DFT results

An O atom (bonded to 3 In and 1 Zn; 3.17 Å from the defect) at an O vacancy (charge 0; the missing O was bonded to 1 In, 1 Ga and 1 Zn; nearest metals In at 1.6 Å, Ga at 1.7 Å, Zn at 2.2 Å, Zn at 3.0 Å and Ga at 3.6 Å) in amorphous-phase InGaZnO₄ was studied in LAK on r2SCAN geometries (remark: such values missed their lab check; a learned potential made the glass), where its quadrupole coupling C_Q of ¹⁷O equals -2.61 MHz.